At the DFT (PBEsol) level, Ag$_{2}$LiSO$_{4}$F (space group P$\bar{4}$2m, no. 111) (remark: doubtful: the cell and its end members may not have kept one structure) shows an E$_{mix}$ (ref. Ag$_{3}$SO$_{4}$F and Li$_{3}$SO$_{4}$F, both P$\bar{4}$3m) of 15.84 meV atom⁻¹.